Simulation summary

Task: estimate the r²SCAN+rVV10 result for the Cr(110) (Im-3m)/AlInAs2(100) (P-4m2) [zincblende (110)] interface (remark: this method failed a lab check: work of separation).
Answer: work of separation 2.58 J/m²

Task: estimate the DFT (r2SCAN) result for calcium orthostannate (Ca2SnO4) [Pbam, No. 55].
Answer: formation energy -2.73 eV per atom

Task: estimate the HSE06 + SOC result for GaAs0.25Sb0.75/AlAs0.25Sb0.75, strained to GaSb (001).
Answer: electron barrier from the first layer into the second 0.557 eV, hole barrier from the first layer into the second 0.499 eV, calculated first layer's gap 0.325 eV and calculated second layer's gap 1.38 eV

Task: estimate the r²SCAN+rVV10 with HSE06 band edges result for Fm-3m BaO(100) on I-42d ZnSnP2(110), fit 2.
Answer: valence offset (film less substrate) -0.579 eV and conduction offset (film less substrate) 0.930 eV